zinc-blende SiGe, substitutional Cd impurity at the Si site, an ordered alloy, net spin 1 μB at charge -1 and 0 μB at charge -2; HISS (remark: from an extrapolated curve; such barriers missed their lab check, and real ones can be far lower); electron capture barrier E$_{b}$ (classical, CCD, initial charge state q = -1): 0.28 eV; classical hole trapping barrier from configuration-coordinate potential energy curves, defect charge -2 before capture: 0.74 eV
prereaction complex for the ligand exchange AlH(CH$_{3}$)$_{2}$(g) + BH$_{3}$(g) → AlH$_{2}$(CH$_{3}$)(g) + BH$_{2}$CH$_{3}$(g), singlet; ωB97X-D3(BJ); B-C bond distance (bond that forms during the reaction): 3.50 Å; boron-carbon bond order from Mayer analysis for the bond that the reaction forms: 0.00
zinc-blende GaP, Ga self-interstitial, charge 0, spin 1/2, about Cs symmetry, nucleus: Ga with 4 P at 2.33 to 2.38 Å, 2.93 Å from the atom with the most spin; HSE06 (remark: this charge is never the stable one; the state is in doubt; the isotropic part lacks core polarization); smallest-magnitude principal value of the ⁶⁹Ga hyperfine tensor: 74.0 MHz; ⁶⁹Ga principal hyperfine coupling constant (second largest in magnitude): 74.0 MHz; ⁶⁹Ga A-tensor eigenvalue of largest magnitude: 75.6 MHz
SiO adsorbed on Rh(211); detailed balance with unit sticking on rev-vdW-DF2 (remark: this method missed its lab check on binding energies); desorption rate constant at 200 °C, log10(k/s⁻¹): -24.6; desorption rate constant at 300 °C, log10(k/s⁻¹): -17.4; desorption rate constant at 400 °C, log10(k/s⁻¹): -12.4
clean RuAl(110) slab, surface Ru atom (bonded to 6 Al and 4 Ru, and to Cl of the adsorbate; 0.1 Å above the adsorbate-free surface's top heavy atom; one of 2 alike) beside reacted AlMeCl2 (split into CH3AlCl (on Ru) and Cl (on Al and Ru)), coverage 1.00 per nm²; r2SCAN ΔSCF on r2SCAN+rVV10 geometries (remark: its lab check passed, but had no case like this; other products may be lower); Ru 3d5/2 core-level shift with respect to the substrate line: -0.05 eV; initial-state contribution to the Ru 3d5/2 core-level shift relative to the substrate peak: 0.09 eV; Ru 3d5/2 XPS shift due to final-state effects, measured from the substrate's own peak: -0.14 eV
ZnGaInO$_{4}$ (space group P2/m), substitutional Se impurity at the O site, Ga and Zn ordered in rows, charge +1, spin 1/2, on the O site with 2 Ga and 2 Zn at a mean 2.03 Å, about Cs symmetry, nucleus: In with 6 O at 2.12 to 2.27 Å, 3.44 Å from the atom with the most spin; r2SCAN on HSE06 geometries (remark: this charge is never the stable one); quadrupolar coupling constant C$_{Q}$ of ¹¹⁵In: 167 MHz; net spin within the atom's Voronoi cell: -0.001 electrons
metathesis reaction TiF$_{4}$ + Al(C$_{2}$H$_{5}$)$_{3}$ → Ti(C$_{2}$H$_{5}$)F$_{3}$ + Al(C$_{2}$H$_{5}$)$_{2}$F in the gas phase; ωB97X-D3(BJ); new Ti–C bond length in the first product: 2.03 Å; Mayer's bond order for the new titanium-carbon bond in the first-listed product: 1.10; Ti Hirshfeld charge (first product): 0.71 e; Al-F bond length in the second product (bond formed by the reaction): 1.67 Å; Mayer bond order of the second product's new aluminum–fluorine bond: 1.06; partial atomic charge of aluminum in the second product (Hirshfeld method): 0.63 e
reaction H2* → 2 H* on Si-terminated HfSi(210) (axes b < c < a); rev-vdW-DF2 (remark: not checked against measurements); energy of reaction with all species adsorbed separately: -0.09 eV
polar o-Hf$_{0.5}$Zr$_{0.5}$O$_{2}$ with 3.12% of the cations replaced by Mg and 1.56% of the O sites left vacant as compensation, (111) film at 0% biaxial strain, one quasi-random Zr16Hf15MgO63 cell; HSE06 on r2SCAN+rVV10 geometries (remark: not checked against measurements); calculated electronic band gap (counting any defect levels): 5.25 eV
rhombohedral AlF$_{3}$, substitutional Cl impurity at the F site; G0W0 from r2SCAN + r2SCAN relaxation energies (remark: the host's gap may be too narrow; not converged with the cell's size; not checked against measurements); transition level ε(+/0) measured from the VBM: 3.93 eV
GeSi$_{3}$ (space group P$\bar{4}$m2), substitutional Cd impurity at the Ge site, an ordered alloy; DD-RSH-CAM (remark: a charge may not be stable; a further charge may be stable; this method missed its lab check); lowest value of q among the stable charge states: -2 e
β-Si$_{3}$N$_{4}$(0001) covered with NH$_{2}$ (6.0 nm⁻²) and NH (6.0 nm⁻²), band of the N-H stretch of hydrogen-bonded NH2 bonded to two Si (the lower in wavenumber of 2 such; one mode per cell) at the reacting site after the step N-H* + MoF6 → N-MoF5* + HF, 1.5 nm² cell; PBEsol (remark: not checked against measurements; the product may have lower forms); absolute IR intensity A per cell (E-field perpendicular to the surface): 5.6 km/mol
rutile-phase TiO$_{2}$, (100) film strained 25% of the way to the lattice of SnO2, space group Pnn2, the ideal rutile cell's axes; r2SCAN+rVV10 (remark: not checked against measurements; functionals disagree on how polar it is; undoped rutile TiO2 comes out much too soft); mean Ti polar displacement ⟨u$_{a}$⟩: 0.000 Å; mean polar off-centring of titanium along the b axis: 0.000 Å; mean polar displacement Δ_Ti along c: 0.070 Å
atomic O adsorbate on a bare monoclinic ZrO$_{2}$(001) slab, coverage 0.93 per nm²; RPBE-D3//r2SCAN+rVV10 (remark: not checked against measurements; the surface is metastable, as it has a lower form); E$_{ads}$ (negative for stable adsorption): -2.74 eV; ΔE$_{ads}$ relative to ½ O$_{2}$(g): 0.16 eV
zinc-blende ZnTe, substitutional Sb impurity at the Te site; DD-RSH-CAM (remark: not converged with the cell's size; a lower state may be missing; this method missed its lab check on levels); zero-phonon line for electron capture in charge state 0: 2.16 eV; E$_{rel}$ (e⁻ capture at q = 0): 0.24 eV; average phonon energy for electron capture in charge state 0: 22 meV; lower-bound estimate of the Huang–Rhys parameter S for electron trapping in charge state 0: 11.1; classical electron capture barrier ΔE$_{b}$ (initial charge 0): 3.80 eV; emission peak energy for radiative electron capture in charge state 0: 1.91 eV
Ru at the Σ5 (001) twist grain boundary in bcc Mo, one solute atom per 0.99 nm²; r2SCAN (remark: not checked against measurements); E(solute at its as-cleaved free-surface site) − E(solute on a substitutional site in bulk Mo): -0.78 eV
H-covered 4H-SiC(000-1) with bilayer steps, reaction SiH3(g) + H* → SiH4(g) (abstraction by a radical) at a surface Si atom at a step's edge, 2.62 nm² cell; r2SCAN+rVV10 (remark: this method missed its lab check on barriers; a barrierless path may exist); transition-state energy relative to the adsorbed state: 0.15 eV; E$_{TS}$ relative to separated reactants: -0.06 eV; E$_{b}$,rev referenced to the adsorbed products: 0.22 eV; overall kinetic barrier for reaction and desorption (largest cumulative climb between any state and a later one): 0.19 eV
dissociative attachment of a free electron to RuO$_{2}$Br$_{2}$ (gas phase, products RuO$_{2}$Br⁻ and Br); CCSD(T)//ωB97X-D3(BJ) (remark: not checked against measurements; some of this molecule's thresholds have a large triples correction); 0 K thermochemical threshold energy: -1.44 eV
Rh$_{2}$Si (space group Pnma), interstitial O; r2SCAN + defect scattering theory (remark: not checked against measurements); orientationally averaged specific residual resistivity (dilute limit): 50.0 μΩ cm per at.%; a-axis residual resistivity per atomic percent in the dilute limit: 50.6 μΩ cm per at.%; dρ_0,b/dc (c → 0): 56.4 μΩ cm per at.%; dilute-limit defect resistivity per at.% for current along c: 42.8 μΩ cm per at.%
In-Ga-Zn oxide (amorphous, 3:1:1 metal atomic ratio), O atom (bonded to 2 In and 1 Ga; 3.68 Å from the defect) at interstitial H (charge -1; as a hydroxyl; nearest metals In at 2.5 Å, In at 2.6 Å, In at 2.7 Å, Zn at 2.8 Å and In at 2.8 Å); r2SCAN (remark: such values missed their lab check; a learned potential made the glass; metals trap two of the electrons, and in HSE06 such forms are almost never as stable as charge +1; includes a lasting rearrangement of the glass; the sign means little, as η is near 1); NQCC C_Q for ¹⁷O: -3.36 MHz; asymmetry parameter of the nuclear quadrupole interaction: 0.92
reaction MoCl$_{3}$Br$_{2}$(g) → MoCl$_{3}$Br(g) + Br(g); ωB97M-V//ωB97X-D3(BJ) (remark: not checked against measurements); bond dissociation energy D_0: 0.99 eV
alpha-Al$_{2}$O$_{3}$ (0001) after chlorination, with 5.1 singly coordinated Cl and 5.1 bridging OH per nm², etch step *AlCl + *O + HF(g) + HF(g) → *AlCl-F + *O-H + HF(g) (HF splitting its H-F bond over AlCl and O, with a second HF as the proton's relay), 1.37 nm² cell; r2SCAN+rVV10; length of the new aluminum–fluorine bond in the reaction product: 1.76 Å; length of the new oxygen–hydrogen bond in the reaction product: 0.97 Å
CH$_{3}$COOH + Si(OH)$_{2}$(OSiH$_{3}$)$_{2}$ → Si(OH)$_{2}$(OSiH$_{3}$)(OC(O)(CH$_{3}$)) + SiH$_{3}$(OH) in water, undissociated molecules at 1 mol/L in pure water, no explicit solvent; r2SCAN-D4/SMD//B3LYP-D4 (remark: checked against only a few measurements); ΔG at 25 °C: 28.1 kJ/mol
1T-NiTe2 (space group P-3m1), r2SCAN structure; HSE06 + Boltzmann transport with a constant mean free path (remark: not checked against measurements; without dispersion, so weakly bound layers or chains may lie too far apart); transverse orbital magnetoresistance Δρ/ρ at Bλ = 100 T nm (averaged over three axes): 1.8 %; transverse orbital magnetoresistance Δρ/ρ at Bλ = 1000 T nm (averaged over three axes): 50 %; orbital contribution to the longitudinal magnetoresistance at Bλ = 100 T nm, averaged over x, y and z: 1.1 %; orbital contribution to the longitudinal magnetoresistance at Bλ = 1000 T nm, averaged over x, y and z: 32 %
the aqueous equilibrium [La(H2O)9]³⁺ + C4H4O6²⁻ ⇌ [La(C4H4O6)(H2O)7]⁺ + 2 H2O, ligand, in any protonation state: L-tartrate; r2SCAN-D4/SMD//B3LYP-D4 with 12 explicit outer waters (remark: the same calculation in ωB97M-V/SMD missed its lab check; the method's mean absolute error on like measurements is 1.9 log units); common logarithm of the equilibrium binding constant at 25 °C: 5.6
the gas-phase dissociative electron attachment e⁻ + InHI2 → InI2 + H⁻; ωB97M-V//ωB97X-D3(BJ) (remark: not checked against measurements); 0 K thermochemical threshold energy: 1.96 eV
BaRu3Sn6 (space group Cmcm), r2SCAN structure, axes c < a < b; r2SCAN + Boltzmann transport with a constant relaxation time (remark: this method missed its lab check on Hall coefficients for a constant mean free path; so anisotropic that a polycrystal's value can lie far from the mean); ordinary R$_{H}$ at 295 K (H ∥ a, low-field limit, negative if electron-like): -15.7 ×10⁻¹⁰ m³/C; ordinary Hall effect (OHE) coefficient in a weak b-axis magnetic field at 295 K (negative for electrons): 9.38 ×10⁻¹⁰ m³/C; initial slope dρ_H/dB of the ordinary Hall resistivity at 295 K for B ∥ c (negative if electron-like): 28.6 ×10⁻¹⁰ m³/C; direction-averaged ordinary low-field Hall coefficient R$_{H}$ at 295 K (negative for electrons): 7.43 ×10⁻¹⁰ m³/C
NbRhSi (space group Pnma), r2SCAN structure, axes b < a < c; r2SCAN; G/A (ballistic) across (001): 0.140 ×10¹⁵ S/m²; G/A (ballistic) across (100): 0.143 ×10¹⁵ S/m²; G/A (ballistic) across (010): 0.168 ×10¹⁵ S/m²; G/A (ballistic) across (110): 0.159 ×10¹⁵ S/m²; G/A (ballistic) across (101): 0.138 ×10¹⁵ S/m²; G/A (ballistic) across (011): 0.165 ×10¹⁵ S/m²
aqueous conversion of [Y(OH)4(H2O)2]⁻ (distorted octahedral, singlet) to [Y(OH)4]⁻ (tetrahedral, singlet), balanced by liquid water; r2SCAN-D4/SMD//B3LYP-D4 with no outer waters (remark: not checked against measurements); ΔG° at 25 °C: -0.6 kJ/mol
gas-phase dissociative electron attachment e⁻ + dmamp → (CH3)2NCH2C(O)CH3 + CH3⁻, parent molecule: 1-dimethylamino-2-methyl-2-propoxyl radical; ωB97M-V//ωB97X-D3(BJ) (remark: not checked against measurements); 0 K thermochemical threshold energy: 0.12 eV
H at an interstitial site in amorphous In-Ga-Zn oxide (In:Ga:Zn = 2:1:2 at. ratio), 161-atom sample no. 4; DD-PBE0 + transition-state theory with r2SCAN prefactors (remark: a learned potential made the glass; the activation energy is too high, to judge by measurements; corrected for the glass's own relaxation); activation energy E$_{a}$ for diffusion of the defect with charge +1 between 100 and 400 °C: 1.19 eV; log10 of the diffusion pre-exponential factor D$_{0}$ in cm²/s, charge state +1, 100 to 400 °C: -1.6
gas-phase reaction InCl3(NH2Me) → InCl3 + MeNH2; CCSD(T)//PBE0-D3(BJ); enthalpy of bond dissociation at 298 K: 137.2 kJ/mol